ωB97M-V//ωB97X-D3(BJ) predicts that the gas-phase dissociation SbH2(NMe2)⁻ → SbH2 + NMe2⁻ (remark: not checked against measurements; the ion is at best metastable) has a ΔE_diss(0 K) of 1.32 eV.
RPBE//rev-vdW-DF2 gives the reaction of adsorbed cyclo[C(CH2CH3)(O)CHCCHCH] with adsorbed O to adsorbed cyclo[C(CH2CH3)(O)CCCHCH] and OH on Rh(211) an activation barrier with respect to the separately adsorbed reactants of 0.96 eV.
ωB97X-D3(BJ) predicts that gaseous WF6(PMe3)⁻ (doublet, in loosely held pieces, anion of: hexafluoro(trimethylphosphine)tungsten) has a zero point energy (ZPE) of 3.418 eV.
r²SCAN on r²SCAN+rVV10 geometries predicts that a Si atom (in C2H6NSi; bonded to N, and to 3 Ru of the surface) of reacted SiH3(NMe2) (split into C2H6NSi (on Ru) and 3 × H (on Ru)) on bare Ru(0001) (coverage 0.99 per nm²) (remark: other products may be lower) has an atoms-in-molecules (AIM) charge on Si in the ground state of 1.61 e, a Si Bader charge (core-hole state, incl. hole charge) of 0.77 e and an adsorbate's uptake of Bader electrons in response to core ionisation (overstates the charge transfer) of 1.68.
DFT-LDA gives a 5-layer stack of WS2 in AbA BcB CbC AcA CaC stacking (sites lettered from the bottom, anions in capitals) (remark: not checked against measurements) a lattice parameter fixed to that of the isolated monolayer of 3.131 Å, a Δφ (electrostatic potential in vacuum, above minus below) of -0.9 mV and an out-of-plane 2D polarization (positive upward) of -0.008 pC/m.
HSE06 on r²SCAN+rVV10 geometries predicts that wurtzite-type AlN with indium substituted on 16.7% of the cation sites ((0001) film at -2% biaxial strain, one quasi-random Al40In8N48 cell, uniform polarization reversal through the layered hexagonal structure) (remark: not checked against measurements) has a polarization reversal barrier of 654.6 meV per formula unit.
harmonic transition-state theory on r²SCAN+rVV10//rev-vdW-DF2 gives the reaction cyclo[C(CH3)N(CH3)SiHN(CH3)]* → SiHN(C(CH3)(NCH3))(CH3)* on Ir(111) (remark: the same calculation in rev-vdW-DF2 missed its lab check on barriers) a log10 of the forward rate constant in s⁻¹ at 200 °C of 4.2, a log10 of the forward rate constant in s⁻¹ at 300 °C of 5.8, a log10 of the forward rate constant in s⁻¹ at 400 °C of 6.9 and a 300 °C reverse rate constant, log10(k/s⁻¹) of 5.4.
ωB97X-D3(BJ) gives gaseous ICN⁻ (doublet, anion of: cyanogen iodide) a zero point energy (ZPE) of 0.160 eV.
HSE06//r²SCAN+rVV10 gives initially bare (110)-oriented InP after a surface uptake of 6.1 × 10¹⁴ HBr/cm² (1.47 nm² cell) (remark: a rebuilt layer, which a real surface needn't reach; r2SCAN+rVV10 missed its lab check on level shifts) a ΔE_vac vs. the unmodified surface (referenced to the potential deep in the slab) of 1.62 eV.
DFT (PBEsol) predicts that the band of the symmetric N-C stretch of CH3 bonded to N (mixed with the rock of CH3 bonded to N; 2 modes per cell) at the reacting site after the step O-H* + HfCp(NMe2)3 → O-Hf(C5H5)(NMe2)2* + HNMe2 on α-cristobalite SiO2(101) with 4.9 single silanols per nm² (1.6 nm² cell) (remark: not checked against measurements; the product may have lower forms) has an IR band intensity per simulation cell (electric field along the surface normal) of 37 km/mol.
ωB97M-V/SMD//B3LYP-D4 with 12 explicit outer waters gives the monocation [As(OH)2(H2O)]⁺ in water solution (trigonal pyramidal, singlet) a ⟨Σq_IAO⟩ of the outer waters of 0.33 e.
rev-vdW-DF2 predicts that the reaction TiCp(NH)* + H* → Ti(NH)* + CpH* on N/Ti-terminated TiN(100) (remark: this method missed its lab check; only an estimate, as no saddle converged) has an activation barrier with respect to the separately adsorbed reactants of 2.30 eV.